crystal  symmetry  method  result
Nb<sub>4</sub>BaO<sub>6</sub>  P4/mmm  r2SCAN  plasma energy 3.25 eV; rms Fermi velocity ⟨v_F²⟩^(1/2) 5.10 ×10⁵ m/s; resistivity–mean free path product (ρλ) 24.5 ×10⁻¹⁶ Ω m²; smallest intraband plasma frequency 2.92 eV; ħω_p (max) 3.40 eV; ρλ product along the best axis 23.7 ×10⁻¹⁶ Ω m²
RhIrZnIn  F-43m  r2SCAN  plasma energy 6.07 eV; rms Fermi velocity ⟨v_F²⟩^(1/2) 8.74 ×10⁵ m/s; resistivity–mean free path product (ρλ) 12.2 ×10⁻¹⁶ Ω m²
Ce<sub>8</sub>CN<sub>3</sub>Cl<sub>4</sub>  R-3m  r2SCAN  plasma energy 1.52 eV; rms Fermi velocity ⟨v_F²⟩^(1/2) 1.58 ×10⁵ m/s; resistivity–mean free path product (ρλ) 41.0 ×10⁻¹⁶ Ω m²; smallest intraband plasma frequency 1.02 eV; ħω_p (max) 1.72 eV; ρλ product along the best axis 36.0 ×10⁻¹⁶ Ω m²
Al<sub>4</sub>MnLa  Cmcm  r2SCAN  plasma energy 3.13 eV; rms Fermi velocity ⟨v_F²⟩^(1/2) 3.92 ×10⁵ m/s; resistivity–mean free path product (ρλ) 21.2 ×10⁻¹⁶ Ω m²; smallest intraband plasma frequency 2.07 eV; ħω_p (max) 4.14 eV; ρλ product along the best axis 12.6 ×10⁻¹⁶ Ω m²